2H-phase MoS$_2$ (P63/mmc) with 2.08% C-for-S substitution (dopant concentration 7.7×10²⁰ cm⁻³), layered bulk, neutral dopants in a periodic supercell, undoped r2SCAN+rVV10 lattice parameters, without SOC
functional: r2SCAN on r2SCAN+rVV10 geometries
remark: not checked against measurements; the valence band edge is ill-defined
calculated mean in-gap impurity-band position ⟨E$_{IB}$⟩ − E$_{VBM}$: 0.45 eV
calculated lower edge of the impurity band (IB) in the bandgap relative to E$_V$: 0.42 eV
calculated top of the impurity band in the band gap, measured from the valence band maximum: 0.53 eV
occupied fraction of the impurity-derived gap states: 0.0 %
percentage carbon character of the dopant-induced band in the gap: 19 %
fraction of the in-gap impurity band localized on the nearest neighbors of C: 12 %

near-interfacial V_Ge center in a SiO$_2$-on-Ge(001) stack, 0.8 Å into the Ge from interface 1, at a site bonded to 2 Ge + 2 O, Fermi level at the VBM of Ge, against Ge
functional: r²SCAN
remark: one site in one model; the defect moves or rebonds away from this site; not converged with the cell's size; not checked against measurements
E$_{form}$(q = -3): 2.95 eV